{"compound": "Na2Cd2F4BrCl", "space_group": "I4mm", "method": "PBEsol", "atomic volume [Å3/atom]": 19.7}
{"compound": "In5P2Sb3", "space_group": "I-4m2", "method": "r2SCAN", "atomic volume [Å3/atom]": 31.2}
{"compound": "D019 Ti3Sn", "space_group": "P63/mmc", "method": "HSE06", "atomic volume [Å3/atom]": 17.6}
{"compound": "BeMgCd2Te4", "space_group": "P-42m", "system": "+1.6% biaxial strain parallel to (001)", "method": "r2SCAN", "atomic volume [Å3/atom]": 31.7}
{"compound": "ZrSH2", "space_group": "R3m", "method": "r2SCAN", "atomic volume [Å3/atom]": 11.3}
{"compound": "Mg2NiZn3", "space_group": "R-3m", "method": "TM", "atomic volume [Å3/atom]": 14.7}
{"compound": "Ba2MgAl7", "space_group": "P-4m2", "method": "HSE06", "atomic volume [Å3/atom]": 24.2}
{"compound": "Y3AlC", "space_group": "Pm-3m", "method": "r2SCAN", "atomic volume [Å3/atom]": 23.3}